Calculated properties

Calculations on SrNi2Si2 [I4/mmm] (-2.4% biaxial strain in the (001) plane) with r²SCAN yield a density of states N(E) averaged over approximately E$_F$ ± 0.2 eV of 0.552 states/eV per atom, an elastic strain energy of 10.72 meV per atom and a mean biaxial stress (tension positive) of -4.260 GPa. With PBEsol, we obtain for Sr$_4$GeS$_5$ [I4/mmm] a bulk modulus B of 56 GPa.